DFT results

## MgCd2S3 (space group P3m1)
PBEsol results
Voigt–Reuss–Hill shear modulus: 17.65 GPa
Hill Young's modulus E_H: 48.24 GPa
elastic modulus C11: 90.42 GPa
elastic modulus C12: 48.81 GPa
elastic modulus C13: 42.61 GPa